Computed values

Sn₂Ti₂Sc₂O [I4/mmm], (100) surface plane, 6.2 Å film by DFT-PBEsol => surface energy 1.54 J/m2
MnCoZn2 [I4/mmm], (100) surface, 5.5 Å film by SOGGA (remark: doubtful: it includes the strain energy of another functional's geometry) => surface energy 1.97 J/m2
Sr2AuN [R-3m], (11-20) surface, 5.7 Å film by rev-vdW-DF2 => surface energy 0.88 J/m2
Ru₅Ta₂As [Pbam], (100) surface plane, 10.8 Å film by r2SCAN+D3(BJ)-ATM => surface energy 2.98 J/m2
La₂Mg [P4/mmm], (110) surface plane, 10.6 Å film by PET-OMat-S (machine-learned potential) => surface energy 0.62 J/m2
Cu₄Pt [I4/mmm], (110) surface plane, 5.8 Å film by DFT-r2SCAN => surface energy 1.83 J/m2
Sn₄PdIr₂ [R3̄m], (101̄1) surface plane, 3.6 Å film by DFT-HSE06 (remark: doubtful: it includes the strain energy of another functional's geometry) => surface energy 0.96 J/m2
alpha-MgLiN [F4̄3m], (110) surface plane, 7.0 Å film by r2SCAN+rVV10 (remark: doubtful: it includes the strain energy of another functional's geometry) => surface energy 1.63 J/m2
La3Pt2NiSn3 [P-62m], (10-10) surface, 6.6 Å film by HSEsol (remark: doubtful: it includes the strain energy of another functional's geometry) => surface energy 1.30 J/m2
NbSiSb [P4/nmm], (100) surface plane, 9.1 Å film by AM05 (remark: doubtful: it includes the strain energy of another functional's geometry) => surface energy 1.86 J/m2
Ni₆Pd₂Fe [C2/m], (010) surface plane, 7.1 Å film by EAM (force field) => surface energy 1.71 J/m2
Ir₅WTi₆ [Cmmm], (010) surface plane, 12.9 Å film by SOGGA (remark: doubtful: it includes the strain energy of another functional's geometry) => surface energy 2.41 J/m2